Simulation summary

amorphous phase of InGaZnO4 (270 K/ps quench), O atom (neighbours Ga at 1.87 Å (which has 4 O), Zn at 2.04 Å (3 O), Zn at 2.06 Å (4 O), In at 2.18 Å (6 O); 2.69 Å from the defect) at interstitial H (charge -1; as H on metal; nearest metals Zn at 1.6 Å, Zn at 2.0 Å, In at 2.7 Å, Ga at 2.8 Å and Zn at 3.1 Å) by LAK on r2SCAN geometries (remark: such values missed their lab check; a learned potential made the glass; usually not the lowest form at this charge; includes a lasting rearrangement of the glass) -> ¹⁷O C_Q 3.24 MHz, quadrupolar asymmetry 0.55